First-principles data

Compound & System & Theory & Remark & Minimum pseudocubic lattice parameter [Å] & b$_{pc}$ (a$_{pc}$ ≤ b$_{pc}$ ≤ c$_{pc}$) [Å] & Largest pseudocubic lattice parameter [Å] \\
\hline
P42/nmc tetragonal ZrO$_2$:(Sc,F), Sc on 3.12% of cation sites, F on 1.56% of anion sites & stress-free, Zr$_{31}$ScO$_{63}$F SQS supercell, one configuration & DFT-LDA & not checked against measurements & 5.031 & 5.031 & 5.110 \\
m-ZrO$_2$ (space group P21/c) with substitutional La at 12.5% of cation sites and F at 6.25% of anion sites & stress-free, Zr$_{28}$La$_4$O$_{60}$F$_4$ SQS supercell, one configuration & DFT-LDA & not checked against measurements & 5.196 & 5.200 & 5.341 \\
monoclinic ZrO$_2$ (P21/c) with compensating vacancies on 3.12% of the O sites and 6.25 cat.% Sr successively filling adjacent cation planes perpendicular to the b axis of the polar phase & no external stress, supercell composition Zr$_{30}$Sr$_2$O$_{62}$ & r²SCAN & not checked against measurements & 5.161 & 5.256 & 5.345 \\
monoclinic (P21/c) HfO2 with Ba on 3.12% of the cation sites and compensating vacancies on 1.56% of the O sites & stress-free, one quasi-random Hf31BaO63 cell & GGA-PBEsol & not checked against measurements & 5.100 & 5.202 & 5.279 \\
Ti-doped m-Hf$_{0.5}$Zr$_{0.5}$O$_2$ (P21/c), 37.5 cat% Ti & stress-free, Ti$_{12}$Hf$_{10}$Zr$_{10}$O$_{64}$ SQS supercell, one configuration & r2SCAN+rVV10 & not checked against measurements & 5.000 & 5.076 & 5.226 \\
orthorhombic antipolar ZrO$_2$ (space group No. 61, Pbca) containing cadmium on 3.12% of its cation sites and charge-balancing oxygen vacancies on 1.56% of its O sites & stress-free, Zr$_{31}$CdO$_{63}$ SQS supercell, one configuration & DFT-LDA & not checked against measurements & 4.987 & 5.050 & 5.213 \\
tetragonal (P42/nmc) HfO2 with Sr on 3.12% of the cation sites and compensating vacancies on 1.56% of the O sites & clamped to the polar phase's (111) plane at -3% biaxial strain, in its own lowest orientation, one quasi-random Hf31SrO63 cell & DFT-LDA & not checked against measurements; the tetragonal cell is distorted, and is tetragonal only on average & 5.045 & 5.052 & 5.147 \\
calcium-doped tetragonal Hf$_{0.5}$Zr$_{0.5}$O$_2$ (space group P42/nmc) with Ca on 3.12% of its cation sites and compensating vacancies on 1.56% of its O sites & stress-free, Zr$_{16}$Hf$_{15}$CaO$_{63}$ SQS supercell, one configuration & GGA-PBEsol & not checked against measurements & 5.068 & 5.068 & 5.163 \\